First-principles data

Compound & Space group & Method & Result & observed \\
\hline
monoclinic lithium tetrahydroberyllate (Li₂BeH₄) & P2₁/c, monoclinic & r2SCAN & G 18.2 GPa; Young modulus 45.2 GPa; Poisson's coefficient ν 0.24; density 0.76 g/cm^3; incompressibility K 28.5 GPa; universal anisotropy index A^U 0.65 & - \\
ErMnSn2 & Pbam & r2SCAN & mean atoms-in-molecules (AIM) basin volume for Er 17.6 Å^3; mean atoms-in-molecules (AIM) basin volume for Mn 15.1 Å^3; mean atoms-in-molecules (AIM) basin volume for Sn 28.8 Å^3 & - \\
orthorhombic C₃H₇MgNO₇ & P2₁2₁2₁, orthorhombic & r2SCAN+rVV10 & effective hole mass parallel to a 2.0 m_e; mh* along b 46 m_e & - \\
hexagonal Pd₂AgAu₃In₃ intermetallic & P6̄2m, hexagonal & r2SCAN & Re εr at 633 nm wavelength -12; ε2 at 633 nm 8.6 & - \\
monoclinic Mg₂Pt₂Zn₃ intermetallic & C2/m, monoclinic & r2SCAN & Re εr at 633 nm wavelength -1.9; ε2 at 633 nm 15 & - \\
tetragonal copper gold gallium sulfide CuAuGa₂S₄ & I4̄, tetragonal & r2SCAN & valence-band separation Ev1 − Ev2 0.09 eV & - \\
AuCrO4 & P21/m & r2SCAN+U & G 14.5 GPa; Young modulus 37.3 GPa; Poisson's coefficient ν 0.28; density 5.94 g/cm^3; incompressibility K 19.5 GPa; universal anisotropy index A^U 4.1 & - \\
tetragonal Zr₅InGa₂ intermetallic & I4/mcm, tetragonal & r2SCAN & ΔHf -0.5 eV/atom & - \\
tetragonal potassium iron chloride K₃FeCl₅ & I422, tetragonal & r2SCAN+U+rVV10 & mean atoms-in-molecules (AIM) charge on K 0.87 e; mean atoms-in-molecules (AIM) charge on Fe 1.30 e; mean atoms-in-molecules (AIM) charge on Cl -0.78 e & - \\
orthorhombic Ag₄AuSn intermetallic & Amm2, orthorhombic & r2SCAN & CIELAB lightness L* 90; colour parameter a* 0.00; CIELAB b* (+ yellow, − blue) 8; chroma in the CIE L*a*b* colour space 8 & - \\
tetragonal La₆NiAg intermetallic & I4/mmm, tetragonal & r2SCAN & total magnetic moment per atom 0.0 μB per atom & - \\
Chevrel-phase YbMo₆S₈ & - & r2SCAN & magnetic moment at the Yb site 0.36 Bohr magnetons & ordered moment 1.7 μB (Chevrel phase, for Yb, on Yb3+ ions only, about half of the Yb, Mössbauer spectroscopy) \\
Ba2BiGeS5 & Cmc21 & r2SCAN+rVV10 & DOS at the Fermi level (SOC included) 0.10 per eV per atom & - \\
tetragonal V₄AlSn intermetallic & P4/mmm, tetragonal & r2SCAN & CIELAB lightness L* 78; colour parameter a* -1; CIELAB b* (+ yellow, − blue) -2; chroma in the CIE L*a*b* colour space 2 & - \\
Ca2Ag & P-62m & r2SCAN & ΔHf -0.2 eV/atom & - \\
trigonal LiRaPO₄ & P31c, trigonal & r2SCAN & atomic volume 15 Å^3/atom & - \\
orthorhombic TaRuIrPt intermetallic & Pmmm, orthorhombic & r2SCAN & G 197 GPa; Young modulus 490 GPa; Poisson's coefficient ν 0.24; density 18.7 g/cm^3; incompressibility K 319 GPa; universal anisotropy index A^U 0.35 & - \\
monoclinic Y₂GaAl₂ intermetallic & C2/m, monoclinic & r2SCAN & bulk elastic modulus 75 GPa & - \\
C6H9IS3 & P-1 & HSE06 & calculated smallest direct gap 3.75 eV; calculated SOC-corrected band gap 3.47 eV; calculated lowest direct bandgap including spin-orbit interaction 3.51 eV & - \\
Y6Co2Ir & C2/m & r2SCAN & mean atoms-in-molecules (AIM) basin volume for Y 19.8 Å^3; mean atoms-in-molecules (AIM) basin volume for Co 26.0 Å^3; mean atoms-in-molecules (AIM) basin volume for Ir 40.4 Å^3 & - \\
monoclinic La₂Fe₂O₅S₂ & C2/m, monoclinic & r2SCAN & mean atoms-in-molecules (AIM) charge on La 2.05 e; mean atoms-in-molecules (AIM) charge on Fe 1.77 e; mean atoms-in-molecules (AIM) charge on O -1.24 e; mean atoms-in-molecules (AIM) charge on S -0.73 e & - \\
monoclinic Ca₂ZnAsP & P2₁/m, monoclinic & r2SCAN & elastic stiffness constant C44 24.6 GPa; elastic stiffness constant C55 35.9 GPa; elastic stiffness constant C66 31.6 GPa; elastic stiffness constant C15 2.9 GPa; elastic stiffness constant C25 -2.5 GPa; elastic stiffness constant C35 -1.5 GPa & - \\
trigonal rubidium thallium thorium chloride RbTlThCl₆ & P3̄1c, trigonal & r2SCAN+rVV10 & 4p orbital population per Rb atom (occupied states) 6.0; rubidium 4p band centre (filled states only, valence band top at zero) -8.85 eV; 6s orbital population per Tl atom (occupied states) 2.0; thallium 6s band centre (filled states only, valence band top at zero) -2.72 eV; 6p orbital population per Tl atom (occupied states) 0.7; 6d orbital population per Th atom (occupied states) 2.0 & - \\
orthorhombic barium yttrium oxide (BaY₂O₄) & Cmcm, orthorhombic & r2SCAN shifted to the HSE06 gap & refractive index in the long-wavelength limit 1.94; high-frequency dielectric constant ε∞ 3.76; index of refraction n for 589 nm light 1.97; long-wavelength refractive-index anisotropy 0.045; Δn at 589 nm 0.050; Abbe's number 41 & - \\